Calculated properties

Calculations on interstitial N in monoclinic HfO2 (space group P21/c) (charge +2, spin 1/2, about C1 symmetry, nucleus: Hf with 7 O at 2.03 to 2.26 Å and 1 N at 2.93 Å, 2.93 Å from the atom with the most spin) with r2SCAN on HSE06 geometries (remark: the isotropic part lacks core polarization) yield an isotropic hyperfine coupling constant of ¹⁷⁷Hf of 22.6 MHz and an axial part (A∥ − A_iso)/2 of the ¹⁷⁷Hf hyperfine tensor of 1.64 MHz.